Ga₅PAs₂Sb₂ (space group R3m), at 4.5 GPa | PBE | lattice parameter a 4.066 Å | lattice parameter c 49.97 Å | density 5.383 g/cm³ | average distance from each atom to its closest neighbor 2.443 Å | smallest first-neighbour distance of arsenic 2.428 Å | largest As–ligand distance in the first coordination shell 2.472 Å
rutile-type zirconium(IV) oxide (space group P4₂/mnm) | PBEsol | lattice parameter a 4.854 Å | lattice parameter c 3.243 Å | density 5.356 g/cm³ | average distance from each atom to its closest neighbor 2.098 Å | smallest first-neighbour distance of zirconium 2.098 Å | largest Zr–ligand distance in the first coordination shell 2.100 Å [measured: ZrO2 (baddeleyite, P21/c): density = 5.89 g/cm³]
Ga₂In₂Sb₃P (space group R3m), uniaxial strain ε = +4.5% along [112̄0] | PBE | lattice parameter a 4.449 Å | lattice parameter c 42.66 Å | density 5.067 g/cm³ | average distance from each atom to its closest neighbor 2.631 Å | smallest first-neighbour distance of indium 2.663 Å | largest In–ligand distance in the first coordination shell 2.888 Å
AlGa₃O₆ (space group R3), under biaxial strain of +1% in the (0001) plane | PBE | lattice parameter a 5.050 Å | lattice parameter c 13.41 Å | density 5.584 g/cm³ | average distance from each atom to its closest neighbor 1.938 Å | smallest first-neighbour distance of aluminum 1.910 Å | largest Al–ligand distance in the first coordination shell 1.996 Å
Sn₂NiAg₅ (space group Pm), under biaxial strain of +1% in the (100) plane | PBEsol | lattice parameter a 4.923 Å | cell parameter along the b axis 4.693 Å | lattice parameter c 5.980 Å | density 10.04 g/cm³ | average distance from each atom to its closest neighbor 2.806 Å | smallest first-neighbour distance of tin 2.745 Å
Al₄CuRh (space group Cmmm) | r2SCAN | lattice parameter a 5.449 Å | cell parameter along the b axis 8.483 Å | lattice parameter c 4.250 Å | density 4.638 g/cm³ | average distance from each atom to its closest neighbor 2.521 Å | smallest first-neighbour distance of aluminum 2.521 Å
Al₂Ga₃AsSb₄ (space group Imm2) | PBEsol | lattice parameter a 4.278 Å | cell parameter along the b axis 4.282 Å | lattice parameter c 30.14 Å | density 4.963 g/cm³ | average distance from each atom to its closest neighbor 2.603 Å
Sn₂Ag₃Au₃ (space group Pmm2), uniaxial strain ε = -1.6% along [010] | PBEsol | lattice parameter a 3.049 Å | cell parameter along the b axis 9.247 Å | lattice parameter c 5.342 Å | density 12.70 g/cm³ | average distance from each atom to its closest neighbor 2.866 Å | smallest first-neighbour distance of silver 2.822 Å